{"compound": "W", "space_group": "Im-3m, no. 229", "system": "ordered alloy with Re substituting for 1 of 16 W atoms, W15Re cell in Pm-3m, no net charge, uniaxial-stress tension in [100], other stress components zero", "method": "RPBE", "true stress at 1% elongation [GPa]": 3.71, "true stress at 2.5% elongation [GPa]": 8.73, "true stress at 5% elongation [GPa]": 16.0, "true stress at 7.5% elongation [GPa]": 21.8, "true stress at 10% elongation [GPa]": 25.2, "true stress at 12.5% elongation [GPa]": 26.3}